DFT results

HSE06-D3(BJ)//r2SCAN+rVV10 with a ωB97M-V cluster correction run on amorphous SiO2 with 4.1 F per nm², etch step (*O)SiF3 + HF(g) + NH3(g) → *OH + NH3(g) + SiF4(g) (HF breaking the last Si-O back bond, with NH3 as the proton's relay; once the site has reacted with 1 HF), at the Si that starts bonded to F at 1.56, F at 1.57, F at 1.57 and O at 1.61 Å, whose 1.61 Å bond breaks, 1.45 nm² cell (remark: r2SCAN+rVV10 missed its lab check on barriers; a barrierless path may exist; a higher saddle may lie on the way; a lower adsorbed state, with the proton already passed, may exist; one patch of a glass that a learned potential made; one site of one small amorphous model; the saddle covers only a later part of the step; the surface is metastable, as it has a lower form) finished: E_a (from the adsorbed state) = 0.07 eV, ΔE_overall (maximum of later-state minus earlier-state energy, incl. desorption) = 1.03 eV